With PBE0-D3(BJ), we obtain for gaseous Mo(NtBu)2(OEt)2 a Mo-N distance (centre to ligand) of 1.729 Å, a Mo-O distance (centre to ligand) of 1.889 Å, an intrinsic atomic orbital charge on the central Mo of 1.54 e and a Bader charge on the central Mo of 2.45 e.

With ωB97X-D3(BJ), we obtain for the gas-phase reaction MoOF4 + Si(NH2)(OSiH3)3 → MoO(NH2)F3 + SiF(OSiH3)3 (second reactant: a molecular model of an amino group on oxide; surface modeled: silicon oxynitride) a Mo-N distance (new bond in the first product) of 1.90 Å, a Mo-N Mayer bond order (new bond in the first product) of 1.27, a Hirshfeld charge on the Mo in the first product of 1.06 e, a Si-F distance (new bond in the second product) of 1.58 Å, a Si-F Mayer bond order (new bond in the second product) of 1.22 and a Hirshfeld charge on the Si at the reaction site in the second product of 0.63 e.

Calculations on the reactant complex of the gas-phase ligand exchange Mo(N(CH3)2)4 + Al(CH3)2Cl → Mo(N(CH3)2)3Cl + Al(N(CH3)2)(CH3)2 (singlet) with ωB97X-V yield a Mo-N distance (bond that the reaction breaks) of 2.16 Å, a Mo-N Mayer bond order (bond that the reaction breaks) of 0.55, a Al-Cl distance (bond that the reaction breaks) of 2.23 Å, a Al-Cl Mayer bond order (bond that the reaction breaks) of 0.75, a Mo-Cl distance (bond that the reaction forms) of 2.82 Å and a Mo-Cl Mayer bond order (bond that the reaction forms) of 0.37.

Calculations on gaseous Mo(NtBu)2Me⁺ (singlet, cation of: bis(tert-butylimido)(methyl)molybdenum) with ωB97X-D3(BJ) yield a Mo-N distance (center to ligand) of 1.694 Å, a Mo-C distance (center to ligand) of 2.085 Å, a C-Mo-N angle of 98 degrees and a N-Mo-N angle of 109 degrees.